Calculated properties

TiO2:Hf (rutile, 1 Hf_Ti in 8 f.u.), (110) film clamped to the lattice of MoO2, space group Cm, the ideal rutile cell's axes a ≤ b by r2SCAN+rVV10 (remark: this method missed its lab check; for one orientation of the dopants; the cell is polar, so this may be a frozen ferroelectric's response; r2SCAN+rVV10 missed a lab check of how strain shifts anatase's soft mode; undoped rutile TiO2 comes out much too soft) → soft-mode frequency along a 181 cm-1, soft-mode frequency along b 181 cm-1, soft-mode frequency along c 132 cm-1, soft-mode share of the ionic permittivity along a 0.58, soft-mode share of the ionic permittivity along b 0.58, soft-mode share of the ionic permittivity along c 0.14